DFT results

PBEsol ΔSCF on r2SCAN+rVV10 geometries gives a Si atom (in C3H9Si; bonded to 3 C, and to Si of the surface) of reacted SiMe3F (split into C3H9Si (on Si) and F (on Si)) on bare NiSi(010), in the setting Pnma, whose b is the shortest axis (coverage 0.89 per nm²) (remark: its lab check passed, but had no case like this; the thin slab distorts; the surface is metastable, as it has a lower form; other products may be lower) a core-level Si 2p3/2 binding energy (from the Fermi level, calibrated to one measured line) of 99.52 eV and a core-level Si 2p3/2 binding-energy shift (relative to the substrate's own line) of -0.25 eV.
RPBE ΔSCF on r2SCAN+rVV10 geometries gives a Si atom (in H6NSi3; bonded to 2 H and N, and to Mo of the surface) of reacted trisilylamine (split into H6NSi3 (on Mo and O) and 3 × H (on Mo)) on O-covered Mo(110) (0.50 ML, threefold sites, 2×1) (0.89 nm⁻² coverage) (remark: its lab check passed, but had no case like this; other products may be lower) a core-level Si 2p3/2 binding energy (from the Fermi level, calibrated to one measured line) of 99.95 eV.
HSE06 ΔSCF on r2SCAN+rVV10 geometries predicts that a surface Si atom (bonded to 3 Si, and to Cl of the adsorbate; 0.3 Å below the adsorbate-free surface's top heavy atom; one of 2 alike) beside reacted PCl3 (split into P (on Si) and 3 × Cl (on Si)) on bare Si(100), with buckled dimers (p(2×2)) (coverage 0.85 per nm²) (remark: its lab check passed, but had no case like this; other products may be lower) has a core-level Si 2p3/2 binding energy (from the vacuum level of the adsorbate-free surface, calibrated to one measured line) of 105.15 eV and a core-level Si 2p3/2 binding-energy shift (relative to the substrate's own line) of 0.86 eV.
r2SCAN ΔSCF on r2SCAN+rVV10 geometries gives a surface Si atom (bonded to 3 Co and 2 Si, and to C of the adsorbate; 0.1 Å below the adsorbate-free surface's top heavy atom) beside intact adsorbed CF3COOH on clean Si-Co-Si trilayer-terminated CoSi2(111) (0.91 nm⁻² coverage) (remark: its lab check passed, but had no case like this; at best metastable, as a reacted form is lower) a core-level Si 2p3/2 binding energy (from the Fermi level, calibrated to one measured line) of 99.26 eV, a core-level Si 2p3/2 binding-energy shift (relative to the substrate's own line) of -0.13 eV, an initial-state part of the Si 2p3/2 shift (relative to the substrate's own line) of -0.08 eV and a final-state (screening) part of the Si 2p3/2 shift (relative to the substrate's own line) of -0.05 eV.
HSE06 ΔSCF on r2SCAN+rVV10 geometries predicts that a surface Si atom (bonded to 4 N, and to N of the adsorbate; 1.7 Å below the adsorbate-free surface's top heavy atom) beside intact adsorbed HNMe2 on amorphous Si3N4 (NH2: 4.3 nm⁻², NH: 4.3 nm⁻²) (0.86 nm⁻² coverage) (remark: its lab check passed, but had no case like this; one small patch, and a learned potential made the glass; the surface is metastable, as it has a lower form) has a core-level Si 2p3/2 binding energy (from the vacuum level of the adsorbate-free surface, calibrated to one measured line) of 105.46 eV and a core-level Si 2p3/2 binding-energy shift (relative to the substrate's own line) of 0.19 eV.
PBEsol ΔSCF on r2SCAN+rVV10 geometries gives a Si atom (in H2ISi; bonded to 2 H and I, and to O of the surface) of reacted SiH2I2 (split into H2ISi (on O) and I (on Zn)) on bare a-InGaZnO4 (0.86 nm⁻² coverage) (remark: its lab check passed, but had no case like this; one small patch, and a learned potential made the glass; other products may be lower) a core-level Si 2p3/2 binding energy (from the vacuum level of the adsorbate-free surface, calibrated to one measured line) of 107.21 eV.
HSE06 ΔSCF on r2SCAN+rVV10 geometries gives a Si atom (in Cl5Si2; bonded to 3 Cl and Si) of reacted Si2Cl6 (split into Cl5Si2 (on O) and Cl (on Si)) on amorphous SiO2 after drying, with 1.4 free OH/nm² and exposed, strained Si centers (0.69 nm⁻² coverage) (remark: its lab check passed, but had no case like this; one small patch, and a learned potential made the glass; the surface is metastable, as it has a lower form; other products may be lower) a core-level Si 2p3/2 binding energy (from the vacuum level of the adsorbate-free surface, calibrated to one measured line) of 108.81 eV and a core-level Si 2p3/2 binding-energy shift (relative to the substrate's own line) of -0.04 eV.
PBEsol ΔSCF on r2SCAN+rVV10 geometries gives a Si atom (in C3H9Si; bonded to 3 C, and to O of the surface) of reacted SiHMe3 (split into C3H9Si (on O) and H (on Ru)) on Ru(0001) slab with an ordered (2×2) overlayer of O adatoms in threefold hcp positions (¼ monolayer) (0.99 nm⁻² coverage) (remark: its lab check passed, but had no case like this; other products may be lower) a core-level Si 2p3/2 binding energy (from the Fermi level, calibrated to one measured line) of 100.75 eV.
r2SCAN ΔSCF on r2SCAN+rVV10 geometries gives a surface Si atom (bonded to H and 3 Ge; level with the surface's top heavy atom) of Si0.5Ge0.5(100)-(2×1), with one H on each dimer atom (remark: one random arrangement of the alloy) a core-level Si 2p3/2 binding energy (from the vacuum level, calibrated to one measured line) of 104.17 eV, a core-level Si 2p3/2 binding-energy shift (relative to the substrate's own line) of 0.21 eV, an initial-state part of the Si 2p3/2 shift (relative to the substrate's own line) of 0.01 eV and a final-state (screening) part of the Si 2p3/2 shift (relative to the substrate's own line) of 0.20 eV.
RPBE ΔSCF on r2SCAN+rVV10 geometries predicts that a Si atom (bonded to 3 H and Cl) of intact adsorbed SiH3Cl on clean RuAl(110) (1.00 nm⁻² coverage) (remark: its lab check passed, but had no case like this; at best metastable, as a reacted form is lower) has a core-level Si 2p3/2 binding energy (from the Fermi level, calibrated to one measured line) of 101.52 eV.
RPBE ΔSCF on r2SCAN+rVV10 geometries predicts that a Si atom (in C3H9Si; bonded to 3 C, and to Si of the surface) of reacted SiHMe3 (split into C3H9Si (on Si and Ti) and H (on Si and Ti)) on clean C54-TiSi2(001) slab (0.64 nm⁻² coverage) (remark: its lab check passed, but had no case like this; the thin slab distorts; the surface is metastable, as it has a lower form; other products may be lower) has a core-level Si 2p3/2 binding energy (from the Fermi level, calibrated to one measured line) of 100.17 eV and a core-level Si 2p3/2 binding-energy shift (relative to the substrate's own line) of 1.09 eV.